{"formula": "LaCrO3", "sg": "Pnma, No. 62", "case": "temperature: 600", "xc": "Boltzmann equation in r2SCAN+U", "r2SCAN+U BTE mode-averaged phonon linewidth normalized by frequency at 600 K [%]": 4.21, "relative contribution of phonon coherences to the lattice thermal conductivity at 600 K (BTE, r2SCAN+U) [%]": 18.68}
{"formula": "CaCr2O4", "sg": "Fd-3m, No. 227", "case": "temperature: 600", "xc": "Boltzmann equation in r2SCAN+U", "r2SCAN+U BTE mode-averaged phonon linewidth normalized by frequency at 600 K [%]": 2.00, "relative contribution of phonon coherences to the lattice thermal conductivity at 600 K (BTE, r2SCAN+U) [%]": 10.34}
{"formula": "LaCr3O6", "sg": "C2/m, No. 12", "case": "temperature: 600", "xc": "Boltzmann equation in r2SCAN+U", "r2SCAN+U BTE mode-averaged phonon linewidth normalized by frequency at 600 K [%]": 1.56, "relative contribution of phonon coherences to the lattice thermal conductivity at 600 K (BTE, r2SCAN+U) [%]": 4.10}